{"formula": "amorphous InGaZnO4 of low density (4.75 g/cm³)", "case": "O atom (bonded to 1 Ga and 2 Zn; 3.85 Å from the defect) at an O vacancy (charge +2; the missing O was bonded to 1 Ga and 2 Zn; nearest metals Ga at 2.5 Å, Zn at 2.8 Å, Zn at 2.9 Å, In at 3.0 Å and Ga at 3.7 Å)", "xc": "r²SCAN", "remark": "such values missed their lab check; a learned potential made the glass", "quadrupole coupling C_Q of ¹⁷O [MHz]": 4.46, "field-gradient asymmetry η": 0.85}